Calculated properties

Within HSE06@PBE, WO2F2 (Pmc21) (-2% biaxial strain in the (100) plane) is found to have a calculated band gap of 3.31 eV.
GaAgSeTe (No. 8) (at the lattice parameters of InGaSeTe) was studied in hybrid DFT (HSE06), where its calculated band gap equals 0.00 eV.
AuIn₃Ag₃Sb (No. 25) was studied in DFT (PBEsol), where its D_calc equals 9.726 g/cc, its mean nearest-neighbor separation equals 2.868 Å, its lattice parameter along the a axis equals 4.265 Å, its b-axis lattice constant equals 8.886 Å, its cell length c equals 4.446 Å and its average of the 6 shortest interatomic distances from the Au site equals 2.865 Å.
Within DFT-LDA, Al₃AsSb₂ (No. 44) (ε_biax = +0.8% in the (001) plane) is found to have a frequency of the lowest Γ-point optical mode (negative values denote imaginary frequencies) of 64.63 cm^-1.